Computed values

Formula & Case & Theory & Remark & Result \\
\hline
adsorbate-free (100) surface of Si$_{0.5}$Ge$_{0.5}$ with p(2×2)-ordered tilted dimers & B atom (in BF2; bonded to 2 F, and to Ge of the surface) of reacted BF3 (split into BF2 (on Ge) and F (on Si)), adsorbed at a surface density of 0.82 × 10¹⁴ per cm² & HSE06 ΔSCF on r2SCAN+rVV10 geometries & not checked against measurements; one random arrangement of the alloy; other products may be lower; less sure, as electrons probably drifted into a level that the hole pulls down & B 1s binding energy shift relative to B bonded to 3 F in gas-phase BF$_{3}$ -5.31 eV \\
hexagonal BN & N monovacancy adjacent to C substituting for B, at the measured lattice, charge -2, atom: B with 2 N at 1.47 to 1.57 Å and 1 C at 1.55 Å, 1.5 Å from the defect & PBEsol ΔSCF on r2SCAN geometries & such values missed their lab check, which had only other elements & B 1s core-level shift relative to the perfect crystal -2.35 eV \\